compound, space group, case, theory, "near-Fermi-level density of states (DOS, window half-width ≈ 0.4 eV) [states/eV per atom]"
NiCoRuSi2, #51, -, optB88-vdW, 0.606
Sr5Ga2Sb, Fmmm, -, PBEsol, 0.839
Sr2Pt3Zn4In, #21, "Ni_Zn (site 1 of 3), 1 in every 12 substituted", HISS, 0.313
Sc5Ga2Si, #69, "neutral Ga_Si, 32-site supercell", HSE06, 0.649